{"formula": "(2×1) phase of Cl-covered Si(001)", "case": "reaction GeH2(g) + Cl* → GeH2Cl* (insertion in a surface bond) at a surface Si atom, periodic surface cell, 2.36 nm²", "xc": "r2SCAN+rVV10", "R(Ge-Si) in the transition-state geometry, new bond [angstrom]": 2.82, "R(Ge-Cl) in the transition-state geometry, new bond [angstrom]": 2.50, "d(Si–Cl) at the TS (bond cleaved) [angstrom]": 2.18, "lower bound on the imaginary frequency of the transition state [cm-1]": 39}